First-principles data

The (110) face of W5As4 (space group I4/m) (13.6 Å film) was studied in HSE06 (remark: doubtful: it includes the strain energy of another functional's geometry), where its specific surface energy equals 1.16 J m-2. A neutral vacancy on the Mo sublattice (V_Mo) in MoFe4 (space group I4/m) (25-atom cell) was studied in r2SCAN (remark: doubtful), where its average DOS within approximately ±0.4 eV of the Fermi level equals 0.635 states/eV per atom, its spin polarization near E_F equals -15.62 %, its net μ_spin per cell equals 45.68 μB and its maximum local spin moment equals 2.632 μB. Within LDA, NiInSn (space group F-43m) is found to have an atomic volume of 18.7 Å3/atom. Within r2SCAN+rVV10, the (110) surface of Ru4CoAl5 (space group P4/mmm) (4.2 Å film) is found to have an average DOS within approximately ±0.2 eV of the Fermi level of 0.702 states/eV per atom, a spin polarization near E_F of -18.83 % and a maximum local spin moment of 1.809 μB. The (110) face of Mg3PtPd (space group Cmcm) (8.8 Å film) was studied in HSE06 (remark: doubtful: it includes the strain energy of another functional's geometry), where its specific surface energy equals 1.17 J m-2. A Nb-for-Co substitution (Nb_Co) in B2 CoSi (25% Nb) was studied in WC (remark: doubtful), where its net μ_spin per cell equals 0.000 μB and its maximum local spin moment equals 0.000 μB. A (100)-oriented slab of Y2Ni2Sn (about 7 Å thick (on the ordered crystal's own axes), with Pt for the outermost Ni) was studied in r2SCAN, where its average DOS within approximately ±0.2 eV of the Fermi level equals 0.559 states/eV per atom. Within r2SCAN+D3(BJ), a Ni-for-In substitution (Ni_In) (site 2 of 2) in epsilon-InSe (space group P-6m2) (1 in 16) is found to have a net μ_spin per cell of 1 μB and a maximum local spin moment of 0.887 μB. Within PBEsol, the (010) face of Pb2HgS2I2 (space group C2/m) (6.6 Å film) is found to have a specific surface energy of 0.30 J m-2. Within DD-r2SCANH, IrTe6Br3 (space group R-3c) is found to have a theoretical widest DOS gap near the Fermi level E_F of 1.713 eV and a theoretical HOMO-LUMO gap of 1.713 eV. Mo4GaGeC2 (space group P-6m2) was studied in HSEsol, where its average DOS within approximately ±0.4 eV of the Fermi level equals 0.441 states/eV per atom. Within PBEsol, the (11-20) face of Ga2AlBAs4 (space group R3m) (9.6 Å film) is found to have a theoretical E_gap of 0.57 eV.